InGaNAs (R3m), (11-20) face, film 5.7 angstroms in thickness
functional: PBE
specific surface energy: 0.65 J m-2

Ba2PbAs2 (Cmc2_1), (100) face, film 4.5 angstroms in thickness
functional: PBEsol
specific surface energy: 0.40 J m-2

InGaMgO4 (R3m), (11-20) surface, 5.0 Å film
functional: LDA
remark: doubtful: it includes the strain energy of another functional's geometry
specific surface energy: 1.54 J m-2

Hf3TiNb2N6 (C2/m), (100) face, film 20.0 angstroms in thickness
functional: RPBE
remark: doubtful: it includes the strain energy of another functional's geometry
specific surface energy: 1.13 J m-2

ThSbTe (P4/nmm), (100) surface, 10.9 Å film
functional: r2SCAN
specific surface energy: 0.79 J m-2

NaBiSSe (R3m), (11-20) surface, 8.3 Å film
functional: PBEsol
remark: doubtful: it includes the strain energy of another functional's geometry
specific surface energy: 0.42 J m-2

WMoGeSi3 (Amm2), (010) surface, 4.6 Å film
functional: PBE+rVV10L
remark: doubtful: it includes the strain energy of another functional's geometry
specific surface energy: 2.30 J m-2

ilmenite-type nickel titanate, (0001) face, film 13.6 angstroms in thickness
functional: LDA
remark: doubtful: it includes the strain energy of another functional's geometry
specific surface energy: 1.77 J m-2